First-principles data

We ran ωB97M-V/SMD//B3LYP-D4 on the transition state in the aqueous cleavage of the Ge-H bond of GeH2(GeH3)-H (a cluster model of germanium) by HF2⁻ with NH4⁺ (3 further explicit waters, etchant at 1 mol/L, its parts already together, direct path with no adduct; at this point: Ge-F forms, Ge-H breaks and H transfer) and found that its Ge-H WBO (bond to leaving group) is 0.42, its IAO net charge q(Ge) of the central atom is 0.54 e, its IAO charge on the leaving H is -0.23 e and its WBI of the forming Ge–F bond is 0.31.